DFT results

Formula, System, Functional, Result
gaseous c-C3F6O, name: hexafluoropropylene oxide, ωB97M-V//ωB97X-D3(BJ), C 2p AO contribution to the excess-electron MO (rearranged anion) 48 %; O 2p AO contribution to the excess-electron MO (rearranged anion) 30 %; F 2p AO contribution to the excess-electron MO (rearranged anion) 18 %; part of the additional electron's orbital in the structurally rearranged anion not attributable to the isolated atoms' occupied shells 4 %; root-mean-square radius of the orbital occupied by the excess electron in the rearranged anion 1.6 Å
gaseous CoH(CO)4, name: tetracarbonylhydridocobalt, ωB97M-V//ωB97X-D3(BJ), C 2p AO contribution to the excess-electron MO (rearranged anion) 36 %; O 2p AO contribution to the excess-electron MO (rearranged anion) 33 %; H 1s AO contribution to the excess-electron MO (rearranged anion) 10 %; C 2s AO contribution to the excess-electron MO (rearranged anion) 8 %; Co 3d AO contribution to the excess-electron MO (rearranged anion) 8 %; part of the additional electron's orbital in the structurally rearranged anion not attributable to the isolated atoms' occupied shells 6 %